Computed values

Task: estimate the r2SCAN+rVV10 result for a film of TeO₃ (011̄2) on Ca₂ZnN₂ (001).
Answer: work of separation W_sep 3.45 J m⁻², shortest film–substrate distance 2.20 Å and interface dipole 5.96 eV

Q: What does r2SCAN+rVV10 give for Pm-3n Nb3Au(110) on Pbcn W2C(010)?
A: The work of separation W_sep is 5.70 J m⁻², the shortest film–substrate distance is 2.16 Å and the Φ(film) − Φ(substrate) is -0.45 eV.